First-principles data

Cu2SnSeS2 (No. 36); DFT (r2SCAN); single-crystal elastic constant C44 21.2 GPa; single-crystal elastic constant C55 22.6 GPa; single-crystal elastic constant C66 26.0 GPa
RbClF2 (No. 194); DFT (r2SCAN); Bader partial charge averaged over Rb sites 0.93 e; Bader partial charge averaged over Cl sites 0.27 e; Bader partial charge averaged over F sites -0.60 e